crystal, symmetry, method, refractive index at 589 nm (across c), refractive index at 589 nm (along c)
MgNiCm2O6, R-3, r2SCAN+U shifted to the HSE06 gap, 2.61, 2.55